Computed values

At the PBEsol+DMFT level, a (001)-oriented surface of Ti₂WCu₄Al in P2₁/m, no. 11 (11.3 Å film) shows a largest long-lived d-shell local moment in the paramagnetic state of 0.736 μ_B, a largest instantaneous d-electron local moment of 1.823 μ_B and an effective mass enhancement of 1.329. At the PBEsol+DMFT level, CoPd2Pt in R3m shows a largest long-lived d-shell local moment in the paramagnetic state of 1.662 μ_B, a largest instantaneous d-electron local moment of 1.967 μ_B and an effective mass enhancement of 2.817. At the PBEsol+DMFT level, arsenic at the oxygen position (site 1 of 4) in MgNiP₂O₇ in C2, no. 5 (1 in 21) shows a largest long-lived d-shell local moment in the paramagnetic state of 1.892 μ_B and a largest instantaneous d-electron local moment of 1.921 μ_B. According to PBEsol+DMFT, FeRh6Pt in P4/mmm has a largest long-lived d-shell local moment in the paramagnetic state of 2.302 μ_B and a largest instantaneous d-electron local moment of 2.694 μ_B. At the PBEsol+DMFT level, a (110)-oriented surface of Co₃Zn in P4/mmm, no. 123 (7.1 Å film) shows a largest long-lived d-shell local moment in the paramagnetic state of 1.484 μ_B, a largest instantaneous d-electron local moment of 1.826 μ_B and an effective mass enhancement of 3.704. At the PBEsol+DMFT level, a (100)-oriented surface of YTi₂Al₄ in I4/mmm, no. 139 (3.4 Å film) shows a largest long-lived d-shell local moment in the paramagnetic state of 0.408 μ_B, a largest instantaneous d-electron local moment of 1.729 μ_B and an effective mass enhancement of 1.191. According to PBEsol+DMFT, CoPdNi₄ in Cmmm, no. 65 has a largest long-lived d-shell local moment in the paramagnetic state of 1.584 μ_B, a largest instantaneous d-electron local moment of 1.863 μ_B and an effective mass enhancement of 3.310. According to PBEsol+DMFT, Ir₂CoPt in P4mm, no. 99 has a largest long-lived d-shell local moment in the paramagnetic state of 0.695 μ_B, a largest instantaneous d-electron local moment of 1.620 μ_B and an effective mass enhancement of 1.606. At the PBEsol+DMFT level, Te substituting for V in alpha-V2O5 in Pmmn (1 in 8) (remark: doubtful: differences from other cells or methods may come from unequal k-meshes, smearings or other settings) shows a largest long-lived d-shell local moment in the paramagnetic state of 0.734 μ_B and a largest instantaneous d-electron local moment of 1.607 μ_B. According to PBEsol+DMFT, ruthenium at the germanium position in rhombohedral germanium monotelluride (1 in 16) has a largest long-lived d-shell local moment in the paramagnetic state of 0.000 μ_B and a largest instantaneous d-electron local moment of 1.256 μ_B. According to PBEsol+DMFT, the neutral chromium vacancy in RbCrC₂O₆ in R3̄, no. 148 (40-atom cell) has a largest long-lived d-shell local moment in the paramagnetic state of 2.080 μ_B and a largest instantaneous d-electron local moment of 2.418 μ_B. At the PBEsol+DMFT level, the neutral zirconium vacancy in Zr₃Ti₃GeSi₂ in P31m, no. 157 (27-atom cell) shows a largest long-lived d-shell local moment in the paramagnetic state of 0.249 μ_B and a largest instantaneous d-electron local moment of 1.644 μ_B.